DFT results

Within hybrid DFT (HSE06), a vacancy on the Si site near the interface of SiO2 and relaxed Si0.5Ge0.5 (001) (3.3 Å into Si0.5Ge0.5 from interface no. 2, site having 2 Ge and 2 Si atoms as bonding partners) (remark: one site in one model; a nearby site is lower; a lower state of another sort isn't counted; this method missed its lab check) is found to have a transition level above valence band of Si0.5Ge0.5 (-1/-2) of 0.80 eV, a transition level below conduction band of Si0.5Ge0.5 (-1/-2) of 0.13 eV, a transition level above valence band of amorphous SiO2 (-1/-2) of 5.06 eV and a transition level below conduction band of amorphous SiO2 (-1/-2) of 2.41 eV.